DFT results

With ωB97M-V//r2SCAN+rVV10, we obtain for the reaction [C2H3O2]* + HfCp2Me2 → Me* + [C2H3O2]Hf(C5H5)2Me (HfCp2Me2 = bis(cyclopentadienyl)dimethylhafnium) at a full inhibitor layer of acetic acid (bound by AcOH + OH* → C2H3O2* + H2O; 3.4 per nm²), less one molecule per cell, on amorphous SiO2 with 4.1 OH per nm² (1.45 nm² cell) (remark: not checked against measurements; from a constrained structure, not a true saddle; one patch of a glass that a learned potential made; the slab has a lower form; the true top may be higher) a transition-state energy (relative to the separated reactants) of 0.90 eV and an activation barrier (from the adsorbed state) of 1.78 eV.